First-principles data

Q: What does DFT (PBEsol) give for Nb₂Ti₂GeSi in P4mm, No. 99?
A: The volume is 16 Å³ per atom.

Q: What does hybrid DFT (HSE06) give for MoAgPt in I4mm, No. 107 (on the lattice of MoRhPt)?
A: The density of states within about 0.2 eV of the Fermi level is 0.417 states/eV per atom and the mean Fermi velocity is 6.582 10⁵ m/s.

Q: What does r2SCAN+D4 give for KNaI₂Cl₄ in P-1, No. 2?
A: The mean electronic relative permittivity is 3.137 and the long-wavelength refractive index (mean over directions) is 1.771.

Task: estimate the DFT (PBEsol) result for CaOBr in C2/m, No. 12 (remark: without LO-TO splitting).
Answer: highest zone-center phonon 803 cm⁻¹

Q: What does DFT (PBEsol) give for Ta2Co in I4/mcm (-2% biaxial strain in the (110) plane)?
A: The lowest optical phonon at the zone centre (negative if imaginary) is 96.92 cm⁻¹.

Q: What does AM05 give for Zr₂ReRh in P4/mmm, No. 123 (remark: doubtful)?
A: The mean Fermi velocity is 4.570 10⁵ m/s.

Q: What does hybrid DFT (HSE06) give for NiPtCu₈ in P4/m, No. 83?
A: The formation energy is 0.0 eV per atom.

Task: estimate the DFT (r2SCAN) result for Al3NP2 in P3m1 (-1% biaxial strain in the (0001) plane).
Answer: volume 17 Å³ per atom